Simulation summary

[SevenNet-0 (machine-learned potential)] TaV₃Ga₂C₂(112̄0) surface [P3m1, No. 156], 4.4 Å thick: surface energy γ = 2.39 J/m2